DFT results

With r2SCAN+rVV10, we obtain for triclinic BaSbSe2F [P-1] a Sb–Se nearest-neighbor distance of 2.51 angstrom and a Ba–F nearest-neighbor distance of 2.66 angstrom.

With r2SCAN+rVV10, we obtain for orthorhombic RaAuAmSe3 [Cmcm] a Ra 6d contribution to N(EF) in states per eV per Ra atom of 0.067, an Au 5d contribution to N(EF) in states per eV per Au atom of 0.16, an Am 6d contribution to N(EF) in states per eV per Am atom of 0.083, an Am 5f contribution to N(EF) in states per eV per Am atom of 2.23 and a Se 4p contribution to N(EF) in states per eV per Se atom of 0.27.